DFT results

Task: estimate the DFT (r2SCAN) result for Ir on the Ta site in barium aluminum tantalate (#225) (substitution level 1/4).
Answer: total spin moment per cell 2 Bohr magnetons

Q: What does DFT (r2SCAN) give for a (100) slab of bismuth fluoride (#63) (9.5 Å slab)?
A: The E$_{surf}$ is 0.53 J m⁻².

Task: estimate the DFT (r2SCAN) result for a (001) slab of Tl$_{2}$CdGeS$_{4}$ (#121) (9.7 Å slab) (remark: doubtful).
Answer: work function φ 5.56 eV

Q: What does hybrid DFT (HSE06) give for a (100) slab of Pd-Ni-Au-Sn compound Pd$_{2}$NiAu$_{3}$Sn$_{6}$ (#12) (10.8 Å slab)?
A: The theoretical E$_{g}$ is 0.00 eV.

Q: What does DFT (PBEsol) give for a (311) slab of protactinium(IV) oxide (#225) (8.1 Å slab)?
A: The E$_{surf}$ is 1.95 J m⁻².

Q: What does r2SCAN+D3(BJ) give for a neutral Cu interstitial in CuI$_{2}$O$_{6}$ (#11) (pure-element reservoirs, 36-atom supercell)?
A: The E$_{f}$ is 0.90 eV.

Q: What does mBEEF give for a (110) slab of Ta$_{2}$CN (#36) (8.2 Å slab)?
A: The work function φ is 2.97 eV.

Q: What does PBEsol+D3(BJ) give for cubic Ca2Sn (Fm-3m) (remark: doubtful: it includes the strain energy of another functional's geometry)?
A: The formation energy is -0.66 eV per atom.

Task: estimate the RPA@r2SCAN result for Ni$_{6}$SiGe (#225).
Answer: ΔH$_{mix}$ relative to Ni$_{3}$Si (Pm$\bar{3}$m) and Ni$_{3}$Ge (Pm$\bar{3}$m) 19.83 meV/atom

Task: estimate the r2SCAN+SOC result for a (100) slab of Mo-Ir compound MoIr$_{2}$ (#62) (7.1 Å slab).
Answer: density of states within about 0.2 eV of the Fermi energy 1.032 states/eV per atom

Task: estimate the DFT (r2SCAN) result for a neutral Pd-on-Zn antisite in WPd6Zn (P4/mmm) (32-atom cell).
Answer: density of states within about 0.4 eV of the Fermi energy 0.479 states/eV per atom

Q: What does DFT (r2SCAN) give for Y on the Zr site in Zr-Ta-Co compound ZrTaCo$_{4}$ (#216) (substitution level 1/4)?
A: The density of states within about 0.4 eV of the Fermi energy is 1.008 states/eV per atom, the spin polarisation of the electronic states near the Fermi level is -0.51 %, the total spin moment per cell is 19.22 Bohr magnetons and the largest local magnetic moment (spin contribution) is 1.460 Bohr magnetons.

Task: estimate the r2SCAN+rVV10 result for Cl on the O site (4-fold site) in KCrS$_{2}$O$_{8}$ (#147) (substitution level 1/24).
Answer: total spin moment per cell 10 Bohr magnetons and largest local magnetic moment (spin contribution) 2.592 Bohr magnetons

Task: estimate the GAM result for a neutral Si vacancy in Sn$_{2}$GeSi$_{3}$N$_{8}$ (#160) (pure-element reservoirs, 28-atom supercell) (remark: doubtful: it includes the strain energy of another functional's geometry).
Answer: E$_{f}$ 7.87 eV

Task: estimate the DFT (r2SCAN) result for a neutral Mn vacancy in Zr-Mn-Rh compound ZrMnRh$_{2}$ (#123) (32-atom supercell) (remark: not the ground state; doubtful: the result may have an error that comes from the set-up or the analysis).
Answer: largest local magnetic moment (spin contribution) 4.184 Bohr magnetons

Q: What does HSE06+D3 give for a 2D sheet of W$_{2}$S$_{2}$SeTe (#8) (layer count 1)?
A: The theoretical E$_{g}$ is 2.03 eV.